Task: estimate the HISS result for In replacing Si near the interface of an amorphous SiO₂ layer on amorphous InGaZnO₄ (z = 5.8 Å into a-SiO₂ (z = 0 at interface 2), bonding neighbors: 4 O) (remark: one site in one model; a metastable level in HSE06; the same calculation in HSE06 missed its lab check).
Answer: transition level above valence band of amorphous InGaZnO4 (0/-1) 1.29 eV

Q: What does HSE06 hybrid DFT give for a missing gallium atom with 2 added H near the interface of amorphous Al₂O₃ on amorphous InGaZnO₄ (2.2 angstroms inside the InGaZnO₄ (amorphous) from interface 1) (remark: one site in one model; the passivant doesn't stay bonded at the defect; includes a wider rearrangement of the stack; an unsure charge correction; this method missed its lab check)?
A: The transition level above valence band of amorphous InGaZnO4 (+5/+1) is 1.19 eV and the transition level above valence band of amorphous InGaZnO4 (+1/-1) is 1.60 eV.